Simulation summary

According to DFT-PBEsol, polar orthorhombic (Pca21) HfO2 with Ta on 3.12% of the cation sites and N on 1.56% of the anion sites (stress-free, one quasi-random Hf31TaO63N cell, single domain, axis 1 the long one and 3 along the polarization as counted from fluorite) (remark: not checked against measurements) has an elastic constant C44 of 91 GPa, an elastic constant C55 of 93 GPa and an elastic constant C66 of 134 GPa.
According to r2SCAN+rVV10, Hf0.5Zr0.5O2, polar orthorhombic phase (Pca21) ((101) film at +1% biaxial strain, one quasi-random Hf16Zr16O64 cell, single domain, axis 1 the long one and 3 along the polarization as counted from fluorite) (remark: not checked against measurements) has an elastic constant C44 of 89 GPa, an elastic constant C55 of 88 GPa and an elastic constant C66 of 127 GPa.
According to DFT (LDA), polar orthorhombic (Pca21) HfO2 with Al on 6.25% of the cation sites and compensating vacancies on 1.56% of the O sites ((111) film at -1% biaxial strain, one quasi-random Hf30Al2O63 cell, single domain, axis 1 the long one and 3 along the polarization as counted from fluorite) (remark: not checked against measurements) has an elastic constant C44 of 81 GPa, an elastic constant C55 of 75 GPa and an elastic constant C66 of 115 GPa.
According to DFT-r2SCAN, polar orthorhombic (Pca21) ZrO2 with Sr on 6.25% of the cation sites and compensating vacancies on 3.12% of the O sites ((001) film at -2% biaxial strain, one quasi-random Zr30Sr2O62 cell, single domain, axis 1 the long one and 3 along the polarization as counted from fluorite) (remark: not checked against measurements) has an elastic constant C44 of 84 GPa, an elastic constant C55 of 79 GPa and an elastic constant C66 of 110 GPa.
At the DFT-r2SCAN level, polar Pca2₁ ZrO2 with cation-site fractions of 6.25% Lu and 6.25% Nb (stress-free, one quasi-random Zr28Lu2Nb2O64 cell, single domain, axis 1 the long one and 3 along the polarization as counted from fluorite) (remark: not checked against measurements) shows an elastic constant C44 of 84 GPa, an elastic constant C55 of 80 GPa and an elastic constant C66 of 118 GPa.
At the r2SCAN+rVV10 level, polar orthorhombic (Pca21) ZrO2 with Al on 6.25% of the cation sites and compensating vacancies on 1.56% of the O sites (stress-free, one quasi-random Zr30Al2O63 cell, single domain, axis 1 the long one and 3 along the polarization as counted from fluorite) (remark: not checked against measurements) shows an elastic constant C44 of 69 GPa, an elastic constant C55 of 51 GPa and an elastic constant C66 of 93 GPa.
At the DFT-PBEsol level, polar orthorhombic (Pca21) ZrO2 with Sc on 6.25% of the cation sites and F on 3.12% of the anion sites (stress-free, one quasi-random Zr30Sc2O62F2 cell, single domain, axis 1 the long one and 3 along the polarization as counted from fluorite) (remark: not checked against measurements) shows an elastic constant C44 of 80 GPa, an elastic constant C55 of 82 GPa and an elastic constant C66 of 116 GPa.
According to DFT (LDA), polar Pca2₁ HfO2 with cation-site fractions of 12.5% Sc and 12.5% Ta (stress-free, one quasi-random Hf24Sc4Ta4O64 cell, single domain, axis 1 the long one and 3 along the polarization as counted from fluorite) (remark: not checked against measurements) has an elastic constant C44 of 93 GPa, an elastic constant C55 of 98 GPa and an elastic constant C66 of 141 GPa.
According to DFT-r2SCAN, polar orthorhombic (Pca21) HfO2 with Ce on 37.5% of the cation sites (stress-free, one quasi-random Hf20Ce12O64 cell, single domain, axis 1 the long one and 3 along the polarization as counted from fluorite) (remark: not checked against measurements; the polar phase is strongly distorted) has an elastic constant C44 of 71 GPa, an elastic constant C55 of 55 GPa and an elastic constant C66 of 81 GPa.
At the DFT-r2SCAN level, polar orthorhombic (Pca21) ZrO2 with La on 6.25% of the cation sites, Gd on 6.25% of the cation sites and compensating vacancies on 3.12% of the O sites (stress-free, one quasi-random Zr28La2Gd2O62 cell, single domain, axis 1 the long one and 3 along the polarization as counted from fluorite) (remark: not checked against measurements; the polar phase is strongly distorted) shows an elastic constant C44 of 58 GPa, an elastic constant C55 of 54 GPa and an elastic constant C66 of 74 GPa.
At the DFT-PBEsol level, HfO2 (Pca2₁) doped with Ce at 12.5% of the cation sublattice ((001) film at +2% biaxial strain, one quasi-random Hf28Ce4O64 cell, single domain, axis 1 the long one and 3 along the polarization as counted from fluorite) (remark: not checked against measurements) shows an elastic constant C44 of 80 GPa, an elastic constant C55 of 62 GPa and an elastic constant C66 of 95 GPa.
According to DFT-HSE06, polar orthorhombic (Pca21) HfO2 with Er on 18.8% of the cation sites and compensating vacancies on 4.69% of the O sites (stress-free, one quasi-random Hf26Er6O61 cell, single domain, axis 1 the long one and 3 along the polarization as counted from fluorite) (remark: not checked against measurements; the polar phase is strongly distorted) has an elastic constant C44 of 75 GPa, an elastic constant C55 of 58 GPa and an elastic constant C66 of 81 GPa.